{"formula": "a-In–Ga–Zn–O with cation ratio In:Ga:Zn = 4:1:1", "case": "O atom (bonded to 3 In and 1 Ga at 1.88 to 2.41 Å), defect-free, quenched sample 1", "xc": "HSE06 on r2SCAN geometries", "remark": "such values missed their lab check; a learned potential made the glass", "NQCC C_Q for ¹⁷O [MHz]": -3.45}
{"formula": "hydrogen interstitial close to the amorphous HfO2/amorphous SiO2 interface", "case": "4.0 Å into the amorphous SiO2 from interface 2, bonded to 1 O at charge +1, bonded to 1 Si at charge -1", "xc": "DFT-HSE06", "remark": "one site in one model; a metastable level; its depth differs with its charge; this method missed its lab check; includes rebonding", "ΔQ (+1/0) [amu^½ Å]": 6.9}